First-principles data

DFT-r2SCAN gives Li3Ca3Cu2P2 [R3m] a density of 2.82 g/cm³, a cohesive energy of 3.24 eV/atom and a states at Fermi level of 0.297 per eV per atom.

DFT-PBEsol gives CuScSn [Pnma] a density of 6.81 g/cm³ and a states at Fermi level of 0.53 per eV per atom.

DFT-r2SCAN gives GaGeLi3O5 [C2/m] a density of 4.72 g/cm³, an energy above competing phases of 36 meV/atom and a cohesive energy of 4.70 eV/atom.

r2SCAN+rVV10 predicts that Rh7Si6Te8 [P21/c] has a density of 7.79 g/cm³, an energy above competing phases of 17 meV/atom, a cohesive energy of 4.82 eV/atom and a states at Fermi level of 0.25 per eV per atom.

DFT-r2SCAN predicts that AlCu2O4Rh [R-3m] has a density of 6.18 g/cm³, an energy above competing phases of 31 meV/atom and a cohesive energy of 5.04 eV/atom.

r2SCAN+rVV10 predicts that BaI4Sn [C2/m] has a density of 4.64 g/cm³, an energy above competing phases of 61 meV/atom and a cohesive energy of 3.17 eV/atom.

DFT-r2SCAN predicts that BKN2Na2 [I4/mmm] has a density of 2.26 g/cm³, an energy above competing phases of -36 meV/atom and a cohesive energy of 3.78 eV/atom.

DFT-r2SCAN gives FHfN [Pbcm] a density of 9.35 g/cm³ and a cohesive energy of 6.86 eV/atom.

DFT-r2SCAN predicts that BiF7Hg2 [Cc] has a density of 8.92 g/cm³, an energy above competing phases of 29 meV/atom and a cohesive energy of 2.92 eV/atom.

r2SCAN+rVV10 gives Na2BaCaAs2 [P4/nmm] a density of 3.80 g/cm³, an energy above competing phases of 47 meV/atom and a cohesive energy of 3.15 eV/atom.

DFT-PBE gives AsCuZn [F-43m] a density of 6.81 g/cm³, a cohesive energy of 2.58 eV/atom and a states at Fermi level of 0.26 per eV per atom.

r2SCAN+rVV10 gives TaV [Cmmm] a density of 12.04 g/cm³, an energy above competing phases of 159 meV/atom, a cohesive energy of 6.58 eV/atom and a states at Fermi level of 1.00 per eV per atom.

r2SCAN+rVV10 gives H2O2Ra [C2] a density of 6.01 g/cm³, an energy above competing phases of 43 meV/atom and a cohesive energy of 4.28 eV/atom.

When CuI (F-43m) is measured, the cohesive energy is 2.65 eV per atom. When CuI (marshite, F-43m) is measured, the density is 5.62 g/cm³ (298 K). DFT-r2SCAN predicts that copper(I) iodide (CuI) [R3m] has a density of 5.83 g/cm³, an energy above competing phases of 30 meV/atom and a cohesive energy of 2.76 eV/atom.

DFT-r2SCAN gives La2MgAl2S7 [P21] a density of 3.29 g/cm³ and a cohesive energy of 4.96 eV/atom.

DFT-r2SCAN predicts that BaO5PdY2 [P4/mbm] has a density of 6.68 g/cm³, an energy above competing phases of -2 meV/atom and a cohesive energy of 6.13 eV/atom.

DFT-PBE gives Ag2Al2Ba [I4/mmm] a density of 5.56 g/cm³, an energy above competing phases of 67 meV/atom, a cohesive energy of 2.99 eV/atom and a states at Fermi level of 0.59 per eV per atom.

DFT-r2SCAN gives LaN5Th3 [P3m1] a density of 9.10 g/cm³, an energy above competing phases of 72 meV/atom and a cohesive energy of 6.76 eV/atom.

DFT-r2SCAN gives GeO5Sr3 [P4/ncc] a density of 4.96 g/cm³, an energy above competing phases of 6 meV/atom and a cohesive energy of 5.40 eV/atom.

DFT-r2SCAN gives K3LuO7Si2 [P63/mmc] a density of 3.84 g/cm³, an energy above competing phases of -61 meV/atom and a cohesive energy of 5.69 eV/atom.

DFT-r2SCAN gives CoSnU [P-62m] a density of 11.71 g/cm³, an energy above competing phases of -3 meV/atom, a cohesive energy of 4.69 eV/atom and a states at Fermi level of 0.50 per eV per atom.

DFT-r2SCAN gives Dy5InPd2 [P4/mmm] a density of 9.42 g/cm³, an energy above competing phases of 80 meV/atom and a states at Fermi level of 0.56 per eV per atom.

DFT-r2SCAN predicts that LuSnSbO6 [P21/c] has a density of 7.68 g/cm³, an energy above competing phases of 46 meV/atom and a cohesive energy of 5.33 eV/atom.

DFT-PBEsol predicts that Sr2ZnF6 [P21/c] has a density of 4.61 g/cm³.